Calculated properties

compound & space group & functional & remark & volume [Å³/atom] \\
\hline
Mo5 Ta3 & Im-3m & HSE06 & - & 16 \\
Co1 Ge4 Ni1 Ru2 & Cm & PBEsol & - & 14 \\
Sr4S3 & R-3m & PBEsol & - & 30 \\
Zr2N2Te & P-3m1 & r2SCAN & - & 17 \\
Ga3BN4 & P-43m & PBEsol+D3 & - & 10 \\
Fe3PdPtNi2 & P-1 & r2SCAN & - & 13 \\
Au1 Ga5 Ti6 & Immm & PET-MAD-S 1.6 (machine-learned potential) & - & 16 \\
Cu8 V1 & I4/mmm & r2SCAN & not the ground state & 12 \\